Computed values

orthorhombic Hf₂O₁₂Pb₄SnTi in Imm2 | SCAN (remark: doubtful: it includes the strain energy of another functional's geometry) | E_mix (ref. Pb₂HfTiO₆ and Pb₂HfSnO₆, both Amm2): -1.601 meV atom⁻¹